First-principles data

With HSE06 (relaxed in HSE06), we obtain for self-trapped holes (a peroxide at charge +2) in amorphous In-Ga-Zn oxide (In:Ga:Zn = 2:1:3) (remark: a learned potential made the glass; not checked against measurements, and a related check on crystals missed) a standard deviation over sites at the top of the valence band of the transition level (+2/0) of 0.19 eV and a standard deviation over sites at the top of the valence band of the transition level (+2/+1) of 0.29 eV.